First-principles data

Q: What does DFT-r2SCAN give for Ag<sub>3</sub>In<sub>4</sub> in No. 191?
A: The enthalpy of formation is 0.0 eV/atom.

Task: estimate the r2SCAN+U result for Fr<sub>2</sub>CeAgI<sub>6</sub> in No. 225.
Answer: enthalpy of formation -1.5 eV/atom

Task: estimate the DFT-r2SCAN result for Ba<sub>3</sub>PtAu in No. 12.
Answer: enthalpy of formation -0.7 eV/atom

Q: What does DFT-r2SCAN give for Hf<sub>3</sub>Zr<sub>3</sub>GaBi<sub>2</sub> in No. 189?
A: The enthalpy of formation is -0.5 eV/atom.

Task: estimate the r2SCAN+rVV10 result for ordered Ba<sub>2.5</sub>Sr<sub>0.5</sub>Sb<sub>2</sub> in No. 12.
Answer: enthalpy of formation -1.2 eV/atom

Q: What does DFT-r2SCAN give for NdAu2In in Fm-3m?
A: The enthalpy of formation is -0.8 eV/atom.

Q: What does DFT-r2SCAN give for Y<sub>4</sub>Pd<sub>3</sub> in No. 166?
A: The enthalpy of formation is -0.7 eV/atom.

Q: What does DFT-r2SCAN give for Mg<sub>2</sub>Rh<sub>5</sub>B<sub>4</sub> in No. 69?
A: The enthalpy of formation is -0.5 eV/atom.

Q: What does DFT-r2SCAN give for YSc<sub>3</sub>Mg<sub>3</sub> in No. 176?
A: The enthalpy of formation is 0.0 eV/atom.

Task: estimate the DFT-r2SCAN result for SrPd<sub>2</sub>GaAl in No. 129.
Answer: enthalpy of formation -0.8 eV/atom

Task: estimate the DFT-r2SCAN result for Ba5SrZn6 in Cmmm.
Answer: enthalpy of formation -0.2 eV/atom

Q: What does DFT-r2SCAN give for Y<sub>5</sub>Ag<sub>4</sub>Au in No. 123?
A: The enthalpy of formation is -0.4 eV/atom.

Task: estimate the r2SCAN+rVV10 result for Ca<sub>2</sub>NiGa in No. 160.
Answer: enthalpy of formation -0.3 eV/atom

Task: estimate the DFT-r2SCAN result for K3NdV2O8 in P21/m.
Answer: enthalpy of formation -2.8 eV/atom

Task: estimate the r2SCAN+rVV10 result for ordered Ta<sub>0.8</sub>Nb<sub>0.2</sub>Se<sub>2</sub> in No. 160.
Answer: enthalpy of formation -1.0 eV/atom

Task: estimate the DFT-r2SCAN result for Nb<sub>2</sub>VB<sub>6</sub> in No. 191.
Answer: enthalpy of formation -0.8 eV/atom

Q: What does DFT-r2SCAN give for Sc<sub>2</sub>S<sub>3</sub> in No. 15?
A: The enthalpy of formation is -2.2 eV/atom.
When Sc2S3 (Fddd) is measured, the formation enthalpy is -1171.5 kJ/mol (298 K).

Task: estimate the DFT-r2SCAN result for Sc4VRu5 in P4/mmm.
Answer: enthalpy of formation -0.5 eV/atom

Task: estimate the DFT-r2SCAN result for ThFeH<sub>6</sub> in No. 166.
Answer: enthalpy of formation -0.4 eV/atom

Task: estimate the r2SCAN+rVV10 result for Rb<sub>3</sub>Pb<sub>2</sub>I<sub>2</sub>Br<sub>5</sub> in No. 139.
Answer: enthalpy of formation -1.4 eV/atom

Q: What does DFT-r2SCAN give for Hf<sub>4</sub>NbRh<sub>3</sub> in No. 47?
A: The enthalpy of formation is -0.7 eV/atom.

Q: What does DFT-r2SCAN give for ScRuCuGa in F-43m?
A: The enthalpy of formation is -0.4 eV/atom.

Task: estimate the r2SCAN+U result for CaMn<sub>4</sub>O<sub>8</sub> in No. 166.
Answer: enthalpy of formation -2.1 eV/atom

Task: estimate the DFT-r2SCAN result for Mg<sub>3</sub>CoPd<sub>12</sub> in No. 123.
Answer: enthalpy of formation -0.3 eV/atom

Task: estimate the r2SCAN+rVV10 result for Ba<sub>2</sub>Au<sub>2</sub>Bi<sub>3</sub> in No. 12.
Answer: enthalpy of formation -0.7 eV/atom

Q: What does r2SCAN+U+rVV10 give for TlNpVBr<sub>6</sub> in No. 163?
A: The enthalpy of formation is -1.4 eV/atom.

Q: What does DFT-r2SCAN give for TlCoCrSe<sub>3</sub> in No. 11?
A: The enthalpy of formation is -0.6 eV/atom.

Q: What does DFT-r2SCAN give for Sc5TiIn2 in Amm2?
A: The enthalpy of formation is -0.4 eV/atom.

Task: estimate the r2SCAN+U result for Cs2UBr6Cl in R-3.
Answer: enthalpy of formation -1.7 eV/atom

Q: What does DFT-r2SCAN give for Cu<sub>4</sub>Zn<sub>5</sub>Al in No. 12?
A: The enthalpy of formation is -0.1 eV/atom.

Task: estimate the r2SCAN+rVV10 result for CsNaPb<sub>2</sub>I<sub>6</sub> in No. 146.
Answer: enthalpy of formation -1.1 eV/atom

Q: What does DFT-r2SCAN give for HfCd in No. 129?
A: The enthalpy of formation is -0.1 eV/atom.